Q: What does HSEsol give for a TaInO4(001) slab [#12] (13.2 Å slab)?
A: The valence band maximum below the vacuum level is 9.47 eV.

Task: estimate the PBEsol result for antimony at the tin position (Sb_Sn) (3-fold site) in Sn2Ge2STe3 [#160] (1 out of 8).
Answer: energy of substitution 1.06 eV

Task: estimate the PBEsol result for cadmium at the gold position (Cd_Au) in AuAgBaS2 [#12] (1 out of 6).
Answer: energy of substitution 0.50 eV

Task: estimate the r2SCAN+rVV10 result for laitakarite (Bi4Se3).
Answer: calculated energy gap between occupied and unoccupied states 0.000 eV

Task: estimate the DD-RSH-CAM+SOC result for InAl3Sb4 [I-42m].
Answer: calculated widest gap in the density of states around EF 1.350 eV and calculated energy gap between occupied and unoccupied states 1.350 eV

Task: estimate the r2SCAN result for Rh2NiAl3 [P4/mmm].
Answer: volume per atom 12.7 Å³/atom

Task: estimate the r2SCAN+SOC result for HfBaAs2 [#166].
Answer: DOS within ~0.2 eV of EF 0.127 states/eV per atom

Task: estimate the LDA result for TaNiPdAu [F222].
Answer: DOS within ~0.4 eV of EF 0.676 states/eV per atom

Task: estimate the HSE06 result for sulfur at the nitrogen position (S_N) in In3La9N2 [#164] (1 out of 4).
Answer: DOS within ~0.4 eV of EF 0.596 states/eV per atom

Q: What does r2SCAN+SOC give for Cd substituting for Mg in MgRhPdZn [F-43m] (1 in 8)?
A: The energy of substitution is 0.88 eV.

Q: What does r2SCAN+D3(BJ)-ATM give for an InAg2Se2S(010) slab [#9] (18.7 Å slab) (remark: doubtful: it includes the strain energy of another functional's geometry)?
A: The surface energy per unit area is 0.52 J m-2.

Q: What does r2SCAN give for Zn5Sc6Si [#65]?
A: The volume per atom is 18.2 Å³/atom.

Q: What does r2SCAN+rVV10 give for a sheet of CoTeBr [C2/m] (3 layers)?
A: The cleavage energy is 0.32 J m-2.

Q: What does LDA give for Li4SeO5 [#15] (remark: doubtful: it includes the strain energy of another functional's geometry)?
A: The E_f is -1.74 eV/atom.

Task: estimate the PBEsol result for MgAs2P2 [#14].
Answer: E_f -0.22 eV/atom

Q: What does r2SCAN give for a Hf2S(10-11) slab [#194] (5.6 Å slab)?
A: The DOS within ~0.2 eV of EF is 0.914 states/eV per atom.